crystal, space group, case, functional, perpendicular strain ε⊥ along the (001) normal [%]
HfTiO4, P-421m, biaxially strained by +0.5% in the (001) plane, PBEsol, -0.305
Mg2Mo4NiRh5, I4/mmm, biaxially strained by -1% in the (001) plane, r2SCAN, 1.024
Mn2CoAl3, P4/mmm, +1.5% biaxial strain in the (001) plane, PBEsol, -2.228
ScTiPd6, P4/mmm, biaxially strained by -1% in the (001) plane, r2SCAN, 1.254